* Sc2RuPtGa4 (Amm2): r²SCAN field gradient's asymmetry (Ru) 0.49, field gradient Vzz (Pt) 19.4 ×10²¹ V/m², field gradient's asymmetry (Pt) 0.12
* PtGa2 on CdZnTe2(001): r²SCAN interface energy 0.78 J/m²